{"formula": "bare (111) slab of bixbyite-phase In₂O₃", "case": "surface In atom (bonded to 4 O, and to Cl of the adsorbate; 0.9 Å below the adsorbate-free surface's top heavy atom) beside reacted TaCl5 (split into Cl4Ta (on In and O) and Cl (on In)), surface concentration Γ = 0.56 nm⁻²", "xc": "HSE06 ΔSCF on r²SCAN+rVV10 geometries", "remark": "its lab check passed, but had no case like this; other products may be lower", "In 3d5/2 relative binding energy (substrate line set to zero) [eV]": 0.48}
{"formula": "bare InP(110)", "case": "surface In atom (bonded to 3 P, and to O of the adsorbate; 0.5 Å below the adsorbate-free surface's top heavy atom) beside intact adsorbed HCOOH, coverage 0.68 per nm²", "xc": "PBEsol ΔSCF on r²SCAN+rVV10 geometries", "remark": "its lab check passed, but had no case like this", "In 3d5/2 relative binding energy (substrate line set to zero) [eV]": 0.13}
{"formula": "gaseous indium trichloride (InCl3)", "case": "In atom (bonded to 3 Cl), isolated molecule", "xc": "all-electron r²SCAN ΔSCF on r²SCAN+rVV10 geometries", "remark": "its lab check passed, but lacked some of these elements", "In 3d5/2 core-level shift vs. In bonded to 3 C in gas-phase TMIn [eV]": 2.82}
{"formula": "hydroxylated wurtzite ZnO(101̄0) bearing terminal OH, bridging OH and H₂O at 3.0, 3.0 and 3.0 per nm² respectively", "case": "In atom (in C2H6In; bonded to 2 C, and to 2 O of the surface) of the adsorbed product of the step O-H* + InMe3 → O-InMe2* + CH4, surface concentration Γ = 0.75 nm⁻²", "xc": "HSE06 ΔSCF on r²SCAN+rVV10 geometries", "remark": "not checked against measurements; the product may have lower forms", "In 3d5/2 core-level shift vs. In bonded to 3 C in gas-phase TMIn [eV]": -1.01}